## rhombohedral Ca7PdF16 (calcium palladium fluoride) in #166
PBE0 results
remark: the magnetic order is undecided
net magnetic moment μ: 0.1 μB per atom

## trigonal Cd3PCl3 in #164, (0001) slab
HSE06, as a correction to r²SCAN+rVV10 results
HSE06 ionization potential: 7.28 eV
HSE06 electron affinity: 4.36 eV

## orthorhombic Ta6W5Ir intermetallic in #71
r²SCAN+rVV10 results
calculated band gap: 0.0 eV

## monoclinic Sn4PdHg3Ag8Se16 in #8
r²SCAN+rVV10 results
ρ_calc: 6.31 g/cc
E_compound − E_competing phases: 57 meV per atom
cohesion energy: 3.02 eV/atom

## tetragonal Hf4Bi3Sb (hafnium bismuth antimonide) in #99, (001) slab
r²SCAN+rVV10 results
surface energy: 0.3 J/m2

## spinel magnesium indium sulfide
r²SCAN+rVV10 results
E_form of the lowest-energy stoichiometric antisite pair: 0.23 eV

## orthorhombic Ir6Zn5Si (iridium zinc silicide) in #71
r2SCAN results
net magnetic moment μ: 0.0 μB per atom

## orthorhombic Cu2MgIn2S5 (copper magnesium indium sulfide) in #20, (011) slab
r²SCAN+rVV10 results
IP: 5.3 eV